compound & symmetry & system & functional & remark & μ_Ce in the PAW sphere at defect charge state q = -2 [μB] \\
\hline
α-Si₃N₄ & P31c & Ce_Si, at the 6c position, 4 × N at ⟨d⟩ = 1.74 Å & r2SCAN & the spin is unsure & 1.39 \\